DFT results

- Fe2MnScC (P4/mmm): SCAN+rVV10 density of states within about 0.4 eV of the Fermi level 0.751 states/eV per atom, spin polarisation near the Fermi level -52.83 %, largest spin moment on one atom 1.972 μB
- V14MoIr (P4/mmm), neutral V vacancy (site 2 of 5), 32-atom cell, from the pure elements: PET-OMAD-S (machine-learned potential) formation energy 2.4 eV
- (11-20) ordered Cd0.5Hg0.5O surface (R-3m), d_slab = 7.0 Å: SOGGA electron affinity 4.5 eV
- (0001) Zn3Mg4 surface (P63/m), d_slab = 6.9 Å: PBEsol density of states within about 0.2 eV of the Fermi level 0.393 states/eV per atom